r2SCAN+rVV10 gives WMo₂Te₄Se₂ (space group P-6m2, #187) a formation energy per atom of -0.37 eV/atom.
r2SCAN+rVV10 predicts that C₁₇H₁₃ClCuN₄O₄ (space group P-1, #2) has a formation energy per atom of -0.16 eV/atom.